Computed values

[rev-vdW-DF2] hydroxylated α-cristobalite SiO₂(101) (single silanols, 4.9 OH/nm²), band of the Si-O stretch of OH bonded to Si (mixed with the motion of the slab's own bonds; 3 modes per cell) at the reacting site after the step O-H* + SiMe3(NMe2) → O-SiMe3* + HNMe2, lateral cell size 1.6 nm² (remark: not checked against measurements; the product may have lower forms): infrared band strength per cell for out-of-plane polarisation = 21 km/mol